Within r2SCAN+rVV10, the reaction Si-C + H2S → Si-SH + H-C of one molecule with one Si-C bond in hybrid organosilica glass (SiCOH) with CH2 substituted for one in four bridging oxygens (simulation cell Si32C16O48H32) (at one 1.87 Å bond picked for a low transition state, with the attacked Si bonded to 2 O and 2 C, and the leaving C to 2 H and 2 Si at angles of 109°, 110° and 111° to the bond) (remark: not checked against measurements; the glass is a bond-switching model) is found to have a ΔE(free molecule + empty glass → pre-reaction complex) of -0.60 eV.